With optB88-vdW//rev-vdW-DF2, we obtain for MoOI2 adsorbed on Mo(321) (remark: the same calculation in rev-vdW-DF2 missed its lab check on binding energies; a bond is so stretched that an adsorbate may be little more than its pieces; some starts fell apart, so it may be short-lived) an adsorption free energy in the harmonic approximation at 200 °C and 10 Pa of -5.74 eV, an adsorption free energy in the harmonic approximation at 300 °C and 10 Pa of -5.44 eV and an adsorption free energy in the harmonic approximation at 400 °C and 10 Pa of -5.14 eV.